With HSE06 hybrid DFT, we obtain for CsAgHfTe3 (P21/m, No. 11) a theoretical Eg (direct) of 0.83 eV. With r2SCAN meta-GGA, we obtain for Zn3Ge5Re4O6N10 (R3m, No. 160) a density ρ of 8.74 g/cc, a signed distance to the hull of all other phases (positive above) of -11 meV per atom and a cohesive energy Ec of 4.99 eV atom⁻¹. With r2SCAN+U+rVV10, we obtain for CrICl (Cm, No. 8) a theoretical band gap Eg of 1.57 eV. With r2SCAN+rVV10, we obtain for Sc4Ge5Cl (Cmcm, No. 63) an average volume per atom of 18.7 Å³/atom. Calculations on U3Cu3Sn4 (I-43d) (face: (1 0 0)) with r2SCAN, with faces that PET-OMat relaxed and DFT didn't yield an E_form (5 nm NP, MLFF-only slab relaxation) of -0.06 eV atom⁻¹. Calculations on Nb2O3 (11-20) (R-3c, No. 167) with r2SCAN meta-GGA yield a γ_surf of 0.70 J/m². With r2SCAN+rVV10, we obtain for Ag16Cd7GaMoSi7Te8Se24 (Cm, No. 8) (remark: the magnetic order is undecided) a max. atomic moment of 1.97 μ_B, a saturation magnetic polarisation Js of 0.00 T and a magnetic energy difference ΔE = E_other − EFM (lowest-energy other order) of -1 meV per magnetic atom. With HSE06 hybrid DFT, we obtain for NiW4S8 (P21/m, No. 11) a theoretical band gap Eg of 0.90 eV. With r2SCAN meta-GGA, we obtain for Ti4C3As2 (R-3m, No. 166) a net magnetization of 0.00 μ_B/atom. Calculations on SmIrIn (P-62m, No. 189) with r2SCAN meta-GGA yield an average volume per atom of 21.9 Å³/atom. Calculations on PrNiRhAs2 (P4/nmm, No. 129) (compare: mixture) with DFT-LDA (remark: 4f levels left out) yield a V0 (LDA) of 16.53 Å³/atom and an E_form calculated within the LDA of -0.955 eV atom⁻¹. Calculations on calcite-type ScBO3 (R-3c, No. 167) with DFT (PBEsol) yield an E_form of -3.09 eV atom⁻¹.